r²SCAN run on non-crystalline In–Ga–Zn oxide with [In]:[Ga]:[Zn] = 2:1:3, O atom (bonded to 1 In, 1 Ga and 2 Zn; 2.65 Å from the defect) at an O vacancy with one H 3.6 Å away (charge -1; as H on metal; the missing O was bonded to 1 In, 2 Ga and 1 Zn; the metals nearest to the vacant site are Ga at 1.3 Å, In at 1.7 Å, Zn at 2.7 Å, Ga at 3.1 Å and Zn at 3.3 Å) (remark: such values missed their lab check; a learned potential made the glass; metals trap two of the electrons, and in HSE06 such forms are almost never as stable as charge +1; the sign means little, as η is near 1) finished: ¹⁷O quadrupole coupling C_Q (eQV_zz/h) = -3.19 MHz, quadrupolar asymmetry parameter ηQ = 0.93
HSE06 on r2SCAN geometries run on non-crystalline In–Ga–Zn oxide with [In]:[Ga]:[Zn] = 1:4:1, O atom (bonded to 3 Ga and 1 Zn at 1.88 to 2.15 Å), defect-free, quenched sample 8 (remark: such values missed their lab check; a learned potential made the glass) finished: ¹⁷O quadrupole coupling C_Q (eQV_zz/h) = -3.95 MHz
HSE06 on r2SCAN geometries run on amorphous Ga2O3, O atom (bonded to 3 Ga; 3.63 Å from the defect) at an O vacancy holding one H (charge +1; as H on metal; the missing O was bonded to 3 Ga; nearest metals Ga at 1.9 Å, Ga at 2.1 Å, Ga at 2.1 Å, Ga at 3.0 Å and Ga at 3.2 Å) (remark: such values missed their lab check; a learned potential made the glass) finished: ¹⁷O quadrupole coupling C_Q (eQV_zz/h) = 5.38 MHz
r²SCAN run on non-crystalline In–Ga–Zn oxide with [In]:[Ga]:[Zn] = 5:1:3, O atom (bonded to 3 In and 1 Zn; 3.38 Å from the defect) at an O vacancy (charge 0; the missing O was bonded to 2 In and 2 Zn; nearest metals Zn at 1.6 Å, Zn at 1.7 Å, In at 2.0 Å, In at 2.3 Å and Ga at 3.3 Å) (remark: such values missed their lab check; a learned potential made the glass; the structure isn't a minimum in HSE06) finished: ¹⁷O quadrupole coupling C_Q (eQV_zz/h) = 1.96 MHz, quadrupolar asymmetry parameter ηQ = 0.82
LAK on r2SCAN geometries run on amorphous Ga-Zn mixed oxide with a molar Ga-to-Zn ratio of 1:5, O atom (bonded to 4 Zn; 3.19 Å from the defect) at interstitial H (charge -1; as a hydroxyl; nearest metals Zn at 2.5 Å, Zn at 2.5 Å, Zn at 2.6 Å, Zn at 2.6 Å and Zn at 2.9 Å) (remark: such values missed their lab check; a learned potential made the glass; it may ionize in a larger cell; metals trap two of the electrons, and in HSE06 such forms are almost never as stable as charge +1; includes a lasting rearrangement of the glass) finished: ¹⁷O quadrupole coupling C_Q (eQV_zz/h) = -1.48 MHz
r²SCAN run on amorphous In-Ga oxide (In:Ga = 2:1), O atom (bonded to 3 In and 1 Ga; 3.92 Å from the defect) at interstitial H (charge -1; as H on metal; nearest metals In at 2.0 Å, In at 2.0 Å, Ga at 3.0 Å, Ga at 3.2 Å and In at 3.5 Å) (remark: such values missed their lab check; a learned potential made the glass; usually not the lowest form at this charge; includes a lasting rearrangement of the glass) finished: ¹⁷O quadrupole coupling C_Q (eQV_zz/h) = 2.29 MHz, quadrupolar asymmetry parameter ηQ = 0.34
r²SCAN run on amorphous In-Zn mixed oxide with a molar In-to-Zn ratio of 1:2, O atom (bonded to 1 In and 3 Zn; 3.31 Å from the defect) at an O vacancy with one H 2.9 Å away (charge -1; as H on metal; the missing O was bonded to 1 In and 3 Zn; the metals nearest to the vacant site are Zn at 1.5 Å, Zn at 1.6 Å, Zn at 1.9 Å, In at 2.7 Å and In at 2.9 Å) (remark: such values missed their lab check; a learned potential made the glass; metals trap two of the electrons, and in HSE06 such forms are almost never as stable as charge +1) finished: ¹⁷O quadrupole coupling C_Q (eQV_zz/h) = -1.75 MHz, quadrupolar asymmetry parameter ηQ = 0.36
HSE06 on r2SCAN geometries run on amorphous In-Zn mixed oxide with a molar In-to-Zn ratio of 2:1, O atom (bonded to 3 In and 1 Zn at 1.89 to 2.27 Å), defect-free, quenched sample 7 (remark: such values missed their lab check; a learned potential made the glass) finished: ¹⁷O quadrupole coupling C_Q (eQV_zz/h) = -2.38 MHz
r²SCAN run on InGaZnO4 with an amorphous structure, O atom (neighbours Ga at 1.84 Å (which has 4 O), Zn at 1.91 Å (4 O), Zn at 1.91 Å (4 O); 3.47 Å from the defect) at an O vacancy with one H 4.1 Å away (charge -1; as H on metal; the missing O was bonded to 2 Ga and 1 Zn; the metals nearest to the vacant site are In at 2.0 Å, In at 2.1 Å, In at 2.4 Å, Ga at 2.8 Å and Ga at 3.5 Å) (remark: such values missed their lab check; a learned potential made the glass; it may ionize in a larger cell; metals trap two of the electrons, and in HSE06 such forms are almost never as stable as charge +1) finished: ¹⁷O quadrupole coupling C_Q (eQV_zz/h) = 4.54 MHz, quadrupolar asymmetry parameter ηQ = 0.67
LAK on r2SCAN geometries run on amorphous In-Ga mixed oxide with a molar In-to-Ga ratio of 1:2, O atom (neighbours Ga at 1.84 Å (which has 4 O), In at 2.03 Å (4 O), In at 2.23 Å (4 O); 3.54 Å from the defect) at an O vacancy (charge 0; the missing O was bonded to 1 In and 2 Ga; nearest metals In at 1.6 Å, Ga at 1.7 Å, Ga at 2.4 Å, Ga at 3.2 Å and Ga at 3.7 Å) (remark: such values missed their lab check; a learned potential made the glass) finished: ¹⁷O quadrupole coupling C_Q (eQV_zz/h) = 5.67 MHz, quadrupolar asymmetry parameter ηQ = 0.44
HSE06 on r2SCAN geometries run on non-crystalline In–Ga–Zn oxide with [In]:[Ga]:[Zn] = 2:3:1, O atom (bonded to 1 In and 2 Ga at 1.83 to 2.24 Å), defect-free, quenched sample 5 (remark: such values missed their lab check; a learned potential made the glass) finished: ¹⁷O quadrupole coupling C_Q (eQV_zz/h) = 4.00 MHz
r²SCAN run on amorphous In-Zn mixed oxide with a molar In-to-Zn ratio of 5:1, O atom (bonded to 2 In and 1 Zn; to 2 In and 2 Zn without the defect; 2.63 Å from the defect) at an O vacancy holding two H (charge +2; as one H on metal and a hydroxyl; the missing O was bonded to 3 In; nearest metals In at 2.0 Å, In at 2.3 Å, In at 2.7 Å, Zn at 2.8 Å and In at 3.5 Å) (remark: such values missed their lab check; a learned potential made the glass; the sign means little, as η is near 1) finished: ¹⁷O quadrupole coupling C_Q (eQV_zz/h) = 1.79 MHz, quadrupolar asymmetry parameter ηQ = 0.99